{"compound": "double perovskite Cs2AgAsCl6", "space_group": "Fm-3m", "method": "DFT (r2SCAN)", "mh* along the heaviest direction [m₀]": 0.487, "energy separation between the highest and second-highest valence bands at the VBM k-point [eV]": 1.07, "max(me*, mh*) over all directions [m₀]": 0.49, "maximum DOS mass md* of the two carrier types [m₀]": 1.32}
{"compound": "strontium tin sulfide SrSnS2", "space_group": "Pm, #6", "method": "DFT (r2SCAN)", "mh* along the heaviest direction [m₀]": 1.23, "energy separation between the highest and second-highest valence bands at the VBM k-point [eV]": 2.62, "closest approach in energy of the next band to the lowest conduction band in the vicinity of the CBM [eV]": 1.24, "minimum energy spacing between the highest and second-highest valence bands near the band edge [eV]": 2.29, "max(me*, mh*) over all directions [m₀]": 1.23}
{"compound": "Cu3AsS4", "space_group": "Pmn21", "method": "r²SCAN+rVV10", "mh* along the heaviest direction [m₀]": 1.36, "energy separation between the highest and second-highest valence bands at the VBM k-point [eV]": 0.05, "closest approach in energy of the next band to the lowest conduction band in the vicinity of the CBM [eV]": 0.20, "minimum energy spacing between the highest and second-highest valence bands near the band edge [eV]": 0.01, "heavier-carrier mean m* [m₀]": 0.93}
{"compound": "strontium cadmium tin oxide SrCdSn2O6", "space_group": "R3, #146", "method": "DFT (r2SCAN)", "mh* along the heaviest direction [m₀]": 10.94, "energy separation between the highest and second-highest valence bands at the VBM k-point [eV]": 0.28, "closest approach in energy of the next band to the lowest conduction band in the vicinity of the CBM [eV]": 4.24, "minimum energy spacing between the highest and second-highest valence bands near the band edge [eV]": 0.06}
{"compound": "Pd2ICl3", "space_group": "P1, #1", "method": "r²SCAN+rVV10", "mh* along the heaviest direction [m₀]": 3.49, "energy separation between the highest and second-highest valence bands at the VBM k-point [eV]": 0.71, "closest approach in energy of the next band to the lowest conduction band in the vicinity of the CBM [eV]": 0.17, "minimum energy spacing between the highest and second-highest valence bands near the band edge [eV]": 0.60, "max(me*, mh*) over all directions [m₀]": 3.49, "maximum DOS mass md* of the two carrier types [m₀]": 1.48}
{"compound": "BeSiN2", "space_group": "Pmc2_1, #26", "method": "DFT (r2SCAN)", "mh* along the heaviest direction [m₀]": 5.76, "energy separation between the highest and second-highest valence bands at the VBM k-point [eV]": 0.10, "closest approach in energy of the next band to the lowest conduction band in the vicinity of the CBM [eV]": 1.99, "minimum energy spacing between the highest and second-highest valence bands near the band edge [eV]": 0.05}
{"compound": "chalcopyrite ZnGeAs2", "method": "r²SCAN+rVV10", "mh* along the heaviest direction [m₀]": 0.32, "energy separation between the highest and second-highest valence bands at the VBM k-point [eV]": 0.09, "closest approach in energy of the next band to the lowest conduction band in the vicinity of the CBM [eV]": 0.65, "minimum energy spacing between the highest and second-highest valence bands near the band edge [eV]": 0.02, "energy separation between the CBM and the opposite-spin conduction band edge [eV]": 0.00, "splitting between the spin-up and spin-down valence band maxima [eV]": 0.00, "measured": "hole mass = 0.4 m_e (chalcopyrite)"}
{"compound": "TlIn3I2Br2", "space_group": "Pmm2", "method": "r²SCAN+rVV10", "mh* along the heaviest direction [m₀]": 1.88, "energy separation between the highest and second-highest valence bands at the VBM k-point [eV]": 0.22, "closest approach in energy of the next band to the lowest conduction band in the vicinity of the CBM [eV]": 0.60, "minimum energy spacing between the highest and second-highest valence bands near the band edge [eV]": 0.18, "heavier-carrier mean m* [m₀]": 0.37}
{"compound": "Na2CaTa2O7", "space_group": "I4/mmm", "method": "a calculation of effective masses (r²SCAN on HSE06's structure, without spin-orbit coupling)", "mh* along the heaviest direction [m₀]": 11.82, "energy separation between the highest and second-highest valence bands at the VBM k-point [eV]": 0.08, "closest approach in energy of the next band to the lowest conduction band in the vicinity of the CBM [eV]": 0.12, "minimum energy spacing between the highest and second-highest valence bands near the band edge [eV]": 0.00}
{"compound": "actinium zinc tin hydride AcZnSnH", "space_group": "P3m1, #156", "method": "DFT (r2SCAN)", "mh* along the heaviest direction [m₀]": 0.44, "hole DOS mass [m₀]": 0.26, "energy separation between the highest and second-highest valence bands at the VBM k-point [eV]": 0.00, "minimum energy spacing between the highest and second-highest valence bands near the band edge [eV]": 0.00, "electron vs. hole anisotropy contrast": 3.4, "heavier-carrier mean m* [m₀]": 0.44}
{"compound": "ZnAg2TeI2", "space_group": "Pmn2_1, #31", "method": "r²SCAN+rVV10", "mh* along the heaviest direction [m₀]": 1.70, "energy separation between the highest and second-highest valence bands at the VBM k-point [eV]": 0.03, "closest approach in energy of the next band to the lowest conduction band in the vicinity of the CBM [eV]": 1.01, "minimum energy spacing between the highest and second-highest valence bands near the band edge [eV]": 0.02, "energy separation between the CBM and the opposite-spin conduction band edge [eV]": 0.00, "splitting between the spin-up and spin-down valence band maxima [eV]": 0.00}
{"compound": "calcium indium telluride CaIn2Te4", "space_group": "I-42m, #121", "method": "r²SCAN+rVV10", "mh* along the heaviest direction [m₀]": 3.76, "energy separation between the highest and second-highest valence bands at the VBM k-point [eV]": 0.54, "closest approach in energy of the next band to the lowest conduction band in the vicinity of the CBM [eV]": 1.11, "minimum energy spacing between the highest and second-highest valence bands near the band edge [eV]": 0.00}
{"compound": "KCu3Se2", "space_group": "C2/m", "method": "r²SCAN+rVV10", "mh* along the heaviest direction [m₀]": 6.34, "energy separation between the highest and second-highest valence bands at the VBM k-point [eV]": 0.21, "closest approach in energy of the next band to the lowest conduction band in the vicinity of the CBM [eV]": 0.80, "minimum energy spacing between the highest and second-highest valence bands near the band edge [eV]": 0.01, "heavier-carrier mean m* [m₀]": 0.67, "electron vs. hole anisotropy contrast": 16.8}
{"compound": "magnesium zinc oxide MgZnO2", "space_group": "R-3m, #166", "method": "DFT (r2SCAN)", "mh* along the heaviest direction [m₀]": 2.56, "energy separation between the highest and second-highest valence bands at the VBM k-point [eV]": 0.00, "closest approach in energy of the next band to the lowest conduction band in the vicinity of the CBM [eV]": 3.92, "minimum energy spacing between the highest and second-highest valence bands near the band edge [eV]": 0.00}
{"compound": "lithium thorium nitride Li2ThN2", "space_group": "P-3, #147", "method": "r²SCAN+rVV10", "mh* along the heaviest direction [m₀]": 1.09, "energy separation between the highest and second-highest valence bands at the VBM k-point [eV]": 0.09, "closest approach in energy of the next band to the lowest conduction band in the vicinity of the CBM [eV]": 0.00, "minimum energy spacing between the highest and second-highest valence bands near the band edge [eV]": 0.07, "energy separation between the CBM and the opposite-spin conduction band edge [eV]": 0.00, "splitting between the spin-up and spin-down valence band maxima [eV]": 0.00}
{"compound": "FeP4", "space_group": "C2/c", "method": "DFT-PBE", "mh* along the heaviest direction [m₀]": 3.67, "hole DOS mass [m₀]": 2.35, "energy separation between the highest and second-highest valence bands at the VBM k-point [eV]": 0.46, "minimum energy spacing between the highest and second-highest valence bands near the band edge [eV]": 0.30, "electron Fermi surface complexity factor": 2.2}